Computed values

1. Cs2GeSe4(001) (C2/m, #12), Se-terminated, with Cs beneath: r2SCAN+rVV10 surface formation energy 0.22 J/m²
2. scandium oxide chloride (Pmmn, #59): r2SCAN+rVV10 ΔHf -3.33 eV atom⁻¹; vs experimental value: formation enthalpy -957.3 kJ/mol, or -3.307 eV/atom (298 K)